Computed values

- solid Ca(diglyme)(C2H12B2N)2 (C2H12B2N has SMILES [BH3-][N+]([BH3-])(C)C), orthorhombic molecular crystal, Pnma (No. 62), Z = 4: rev-vdW-DF2 mean Ca-O bond length 2.445 Å, mean Ca-B bond length 2.858 Å, shortest intermolecular B-H contact 2.72 Å, shortest intermolecular H-H contact 2.02 Å, shortest intermolecular C-H contact 2.91 Å